DFT results

r2SCAN+rVV10 shifted to the HSE06 gap run on K₂NaOCl [Amm2] finished: long-wavelength index of refraction = 1.60, electronic contribution to the dielectric constant = 2.57, refractive index n (λ = 589 nm) = 1.65, long-wavelength birefringence = 0.010, birefringence at a wavelength of 589 nm = 0.009, energy at which direct absorption first reaches 1 per micrometre = 2.77 eV
r2SCAN+rVV10 shifted to the HSE06 gap run on Nb₃AtBr₇ [P3m1] finished: long-wavelength index of refraction = 2.71, electronic contribution to the dielectric constant = 7.32, refractive index n (λ = 589 nm) = 2.43, long-wavelength birefringence = 0.311, birefringence at a wavelength of 589 nm = 0.002, energy at which direct absorption first reaches 1 per micrometre = 1.22 eV
r2SCAN+rVV10 shifted to the HSE06 gap run on C₃₄H₁₈O₂₀Sr₅ [P1̄] finished: long-wavelength index of refraction = 1.75, electronic contribution to the dielectric constant = 3.06, refractive index n (λ = 589 nm) = 1.79, long-wavelength birefringence = 0.194, birefringence at a wavelength of 589 nm = 0.221, Abbe value = 26
r2SCAN shifted to the HSE06 gap run on Na₃Ho₂BiO₆ [C2/m] finished: long-wavelength index of refraction = 1.99, electronic contribution to the dielectric constant = 3.98, refractive index n (λ = 589 nm) = 2.05, long-wavelength birefringence = 0.128, birefringence at a wavelength of 589 nm = 0.134, Abbe value = 24
r2SCAN+rVV10 shifted to the HSE06 gap run on Rb2TeS4 [C2/m] finished: long-wavelength index of refraction = 2.48, electronic contribution to the dielectric constant = 6.16, refractive index n (λ = 589 nm) = 2.87, long-wavelength birefringence = 0.667, birefringence at a wavelength of 589 nm = 1.027, energy at which direct absorption first reaches 1 per micrometre = 2.47 eV
r2SCAN+rVV10 shifted to the HSE06 gap run on C₄H₆N₂O₆ [P1̄] finished: long-wavelength index of refraction = 1.65, electronic contribution to the dielectric constant = 2.74, refractive index n (λ = 589 nm) = 1.68, long-wavelength birefringence = 0.286, birefringence at a wavelength of 589 nm = 0.307, Abbe value = 40
r2SCAN shifted to the HSE06 gap run on cotunnite-type BaF₂ finished: long-wavelength index of refraction = 1.55, electronic contribution to the dielectric constant = 2.42, refractive index n (λ = 589 nm) = 1.56, long-wavelength birefringence = 0.004, birefringence at a wavelength of 589 nm = 0.004, Abbe value = 91; vs expt.: refractive index = 1.518 (9-coordinated Ba, at 589 nm, mean over crystal directions if anisotropic); BaF2 (Fm-3m): electronic permittivity = 2.18
r2SCAN+rVV10 shifted to the HSE06 gap run on HgAl₂Br₈ [C2/m] finished: long-wavelength index of refraction = 1.89, electronic contribution to the dielectric constant = 3.58, refractive index n (λ = 589 nm) = 1.96, long-wavelength birefringence = 0.073, birefringence at a wavelength of 589 nm = 0.083, Abbe value = 18